| crystal | symmetry | case | functional | remark | result |
|---|---|---|---|---|---|
| shorted capacitor of monoclinic (P21/c) ZrO2 (001) between RuAl(110) electrodes | - | 8 cation planes thick, clamped to the polar phase's lattice, twofold axis a along the polar phase's long axis, CsCl-type RuAl strained to fit the film, abrupt single-domain model | TASK on r2SCAN+rVV10 geometries | the same calculation in HSE06 missed its lab check | mean electron SBH of the two contacts 1.44 eV; hole barrier height averaged over both interfaces 3.52 eV |
| α-Al2O3 | R-3c | point defect Ta_Al, net spin 1 μB at charge -3 and 0 μB at charge -4, in a metastable form at charge -3 | DFT-r2SCAN | one charge is never the lowest (negative U); an unsure charge correction; this method missed its lab check | (3−/4−) transition level above the valence band 6.33 eV; (3−/4−) transition level below the conduction band 0.83 eV |
| antipolar orthorhombic ZrO2 (Pbca) with 6.25% of the cations replaced by Y and 3.12% of the anions by H | - | stress-free, one quasi-random Zr30Y2O62H2 cell | DFT-PBEsol | not checked against measurements | total energy relative to the ferroelectric orthorhombic phase (Pca21) -7.7 meV per formula unit |
| β-Ga2O3 | C2/m | Se on O's site, threefold (two octahedral Ga neighbors) O site, charge +2, Se relaxed off the site, no free-carrier scattering, 1e20 defects/cm³, 300 K, relaxation-time approximation | r2SCAN + T-matrix and Boltzmann transport | this method missed its lab check on dopants that give free carriers; the defect's scattering is probably a little low | frequency below which phonons contribute 50% of κ_L 1.9 THz; MFP below which phonons contribute 50% of the lattice thermal conductivity 68 nm |
| baddeleyite-type HfO2 | - | Ba_Hf–W_Hf, in its lowest form at each charge | DD-r2SCAN | not checked against measurements | lowest eigenvalue of the elastic dipole tensor in charge state 0 (positive for lattice expansion) 11.2 eV; intermediate eigenvalue of the elastic dipole tensor in charge state 0 (positive for lattice expansion) 22.8 eV; largest eigenvalue of the defect force-dipole tensor at charge 0 (positive when the defect expands the lattice) 34.1 eV |
| diamond cubic Si | Fd-3m | N on Si's site next to interstitial C, net spin 0 μB at charge +1 and 1 μB at charge 0 | DD-r2SCAN | - | (1+/0) donor level above the valence band 0.36 eV; donor ionization energy (1+/0) 0.79 eV |
| bare (10-10)-oriented GaN surface | - | recoil ejection of Ga from the surface, kick 25° from the outward normal at a random open azimuth to the Ga atom, which has 3 Ga-N bonds to the surface and lies 0.26 Å below the highest atom, 0.99 nm² cell at 0 K, one trajectory after a recoil of 10.73 eV | r2SCAN molecular dynamics | - | atomic-sphere magnetic moment of the Ga at t = 11.44 fs 0.00 μ_B; atomic-sphere magnetic moment of the Ga at t = 22.7 fs 0.32 μ_B; atomic-sphere magnetic moment of the Ga at t = 35.57 fs 0.00 μ_B; atomic-sphere magnetic moment of the Ga at t = 49.97 fs 0.01 μ_B; atomic-sphere magnetic moment of the Ga at t = 66.08 fs 0.01 μ_B; atomic-sphere magnetic moment of the Ga at t = 85.73 fs 0.01 μ_B |
| cubic La2O3 | - | point defect Pd_i | G0W0 from r2SCAN + r2SCAN relaxation energies | a lower state may be missing; less sure for a partly filled d or f shell; r2SCAN misplaces the host's 4f levels; an unsure finite-size correction; a charge may not be stable; the host's gap may be too narrow; not converged with the cell's size; not checked against measurements | (4+/3+) transition level above the valence band 1.04 eV |
| OH-terminated amorphous SiO2 (4.1 OH nm⁻²) | - | Hf atom (bonded to 4 O, and to O of the surface) of intact adsorbed Hf(OiPr)4, coverage 0.34 per nm² | PBEsol ΔSCF on r2SCAN+rVV10 geometries | its lab check passed, but had no case like this; one small patch, and a learned potential made the glass; the surface is metastable, as it has a lower form; its calibration, in a metal, may not carry over; at best metastable, as a reacted form is lower; less sure for a transition metal in a compound | Hf 4f7/2 binding energy (referenced to the vacuum level of the adsorbate-free surface, calibrated to one measured line) 21.05 eV |
| monoclinic ZrO2 | - | C_O–Ti_Zr, charge -1, spin 1/2, on the O site with 4 Zr at a mean 2.21 Å, about C1 symmetry, nucleus: Zr with 6 O at 2.04 to 2.30 Å and 1 C at 2.35 Å, 2.35 Å from the atom with the most spin | PBEsol on HSE06 geometries | hardly checked against measurements for such a metal; this charge is never the stable one; the isotropic part lacks core polarization | ⁹¹Zr anisotropic hyperfine coupling constant b (A∥ = a + 2b) -14.4 MHz |
| amorphous HfO2 film on amorphous SiO2 | - | Hf atom (bonded to 5 O at 1.94 to 2.12 Å; 3.2 Å from the defect's centre; 1.4 Å into the amorphous HfO2 from the interface) at an O vacancy with added 2 H (charge +4; 0.3 Å into the amorphous HfO2 from the interface) in a stack | r2SCAN ΔSCF on HSE06 geometries | atoms' shifts narrowly missed their lab check; one small model of the interface; includes a wider rearrangement of the stack; an unsure alignment; the passivant doesn't stay bonded at the defect; the frozen core made Hf's shifts 21% too large in test molecules | Hf 4f BE shift (reference: mean peak position inside the amorphous HfO2, defect absent) 1.21 eV |
| (111) face of germanium capped with hydrogen atoms | - | reaction GaCH3(g) + H* → GaH(CH3)* (insertion in a surface bond) at a surface Ge atom, 1.25 nm² cell | r2SCAN+rVV10 | not checked against measurements | activation barrier from the adsorbed state 0.44 eV; saddle-point energy relative to the separated reactants 0.12 eV; activation energy for the back reaction 1.64 eV; effective energy barrier (largest climb from any state to any later state on the path) 0.44 eV |
| interstitial N at the Σ5 (310)[001] symmetric tilt grain boundary in fcc Cu | - | one N atom per 0.20 nm² of boundary, pulled along its normal at 0 K with the lateral lattice held, 40-site bicrystal 3.6 Å across at its narrowest with boundaries 12 Å apart, strain counted from the clean bicrystal's length, tension positive | DFT-PBEsol | - | normal component of stress at 0% extension -4.4 GPa; normal component of stress at 3% extension 1.6 GPa; normal component of stress at 6% extension 6.7 GPa; normal component of stress at 9% extension 9.6 GPa; normal component of stress at 12% extension 12.3 GPa; normal component of stress at 15% extension 14.2 GPa |
| surface reaction Si(CH3)2* → SiCH3* + CH3* on η2 CuAl(001) (Al/Cu termination, b < c < a setting) | - | - | optB88-vdW//rev-vdW-DF2 | not checked against measurements | reaction energy for separately adsorbed reactants and products -0.32 eV |
| NiCp(NO) adsorbed on Ni-terminated δ-Ni2Si(100) (axes b < a < c) precovered with 5.7 CH3 per nm² | - | 1.05 nm² cell | rev-vdW-DF2 | this method missed its lab check on clean surfaces; the layer rearranges into a higher form than its reference, and a lower one may exist | ΔE_ads (negative for stable adsorption) -1.47 eV |
| nitrided SiO2 on Si0.75Ge0.25(110) strained to Si | - | N dangling bond (backed by two Si) (charge +1; 0.2 Å into the Si0.75Ge0.25 from the interface; nearest its centre are N at 0.0 Å, Si at 1.7 Å and Si at 1.7 Å) in a stack | PBEsol on HSE06 geometries | atoms' shifts narrowly missed their lab check; one small model of the interface; the defect has rebonded away from its first site | initial-state N 1s binding energy shift due to the defect, for a single atom 0.0 Å from the defect centre 1.26 eV; initial-state Si 2p core-level shift (CLS) in binding energy due to the defect for a single atom at 1.7 Å from its centre (lower in value of 2 inequivalent sites there) 0.75 eV; defect-induced initial-state Si 2p binding-energy shift for one atom 1.7 Å from the defect center (higher-valued of 2 site types at that distance) 1.32 eV; initial-state Si 2p binding energy shift due to the defect, for a single atom 1.8 Å from the defect centre 1.06 eV; initial-state N 1s binding energy shift due to the defect, for a single atom 2.7 Å from the defect centre 0.35 eV; defect-induced O 1s core-level binding energy shift (initial-state approximation, mean of 2 atoms at 2.8 Å from the defect centre, lower-valued of 2 groups there) 0.46 eV |
| pristine (111) facet of Rh | - | ordered monolayer of the alkyne C10H18 (R-C≡CH → RCC* + ½ H2, R = octyl), 5.36 molecules per nm², 1 per cell | rev-vdW-DF2 | this kind of calculation missed its lab check; such changes were mostly too negative | work function change upon coating -1.57 eV |
| clean Si(001)-2×1, strained by −1.5% in its plane | - | neutral As atom on Si's site, 2.29 nm² cell | r2SCAN+rVV10 | this method missed its lab check; a carrier lies partly on the slab's underside; may include the trapping of the dopant's carrier | energy to move the atom from the ninth to the sixth atomic layer, negative if favourable -0.12 eV |
| bare Mo(110) | - | Co atom (bonded to 5 C, and to Mo of the surface) of intact adsorbed dicobalt hexacarbonyl tert-butylacetylene, coverage 0.65 per nm² | r2SCAN ΔSCF on r2SCAN+rVV10 geometries | not checked against measurements; partly dissociated, with a bond stretched by over 18%; less sure for a transition metal in a compound | core-level Co 2p3/2 binding-energy shift (relative to Co bonded to 5 C and Co in gaseous CCTBA, after adding the adsorbate-free surface's work function) -2.99 eV; initial-state part of the Co 2p3/2 shift (relative to Co bonded to 5 C and Co in gaseous CCTBA, after adding the adsorbate-free surface's work function) -0.62 eV; final-state (screening) part of the Co 2p3/2 shift (relative to Co bonded to 5 C and Co in gaseous CCTBA, after adding the adsorbate-free surface's work function) -2.37 eV |
| Ga dangling bond (backed by three N) with added NH2 near the interface of Al2SiO5 on GaN(0001) | - | 0.8 Å into the GaN from interface 1, the Ga face, (0001), of GaN against Al2SiO5 | DFT-r2SCAN | one site in one model; the site was built around H, so may be tight; a lower structure may be missing; the passivant also bonds to other atoms; not checked against measurements | energy released on binding a free NH2 radical, E_F at the VBM of GaN 0.86 eV |
| nitrided SiO2/4H-SiC(11-20) | - | Si atom (bonded to 4 C at 1.88 to 1.91 Å; 4.2 Å from the defect's centre; 5.3 Å into the 4H-SiC from the interface) at interstitial H (charge +1; 1.9 Å into the 4H-SiC from the interface) in a stack | HSE06 ΔSCF | atoms' shifts narrowly missed their lab check; one small model of the interface; the frozen core made Si's shifts 12% too large in test molecules | E_B(Si 2p) − ⟨E_B⟩(Si 2p inside defect-free 4H-SiC) 0.45 eV |
| amorphous gallium-zinc oxide (2:1 Ga:Zn) | - | O atom (neighbours Ga at 1.85 Å (which has 4 O), Ga at 1.87 Å (5 O), Zn at 1.98 Å (4 O); 3.85 Å from the defect) at interstitial H (charge -1; as H on metal; nearest metals Ga at 1.6 Å, Ga at 2.0 Å, Ga at 2.5 Å, Ga at 3.1 Å and Zn at 3.4 Å) | HSE06 on r2SCAN geometries | such values missed their lab check; a learned potential made the glass; usually not the lowest form at this charge | ¹⁷O QCC (C_Q) 2.84 MHz; asymmetry parameter η of the electric field gradient tensor 0.81 |
| AlN(0001) with 3/4 ML of F (1 ML = one per top-layer Al atom) | - | Cl atom (bonded to Al, and to Al of the surface; Cl-Al 2.56 Å, Cl-surface Al 2.21 Å) of intact adsorbed AlCl3, coverage 1.00 per nm² | HSE06 ΔSCF on r2SCAN+rVV10 geometries | not checked against measurements; the slab has an unscreened polarization field; partly dissociated, with a bond stretched by over 18%; at best metastable, as a reacted form is lower; a bond of the surface opens | Cl 2p3/2 XPS chemical shift referenced to the Cl atom bonded to Al in the free AlCl3 molecule -1.12 eV |
| Ta substituting for Ni at the Σ5 (310)[001] symmetric tilt grain boundary in NiAl with the CsCl structure | - | one solute atom per 0.78 nm² | DFT-r2SCAN | not checked against measurements; the host has moments that may be an artifact | surface segregation energy from a substitutional site in bulk NiAl, solute left at its as-cleaved site (negative if bound) -0.77 eV |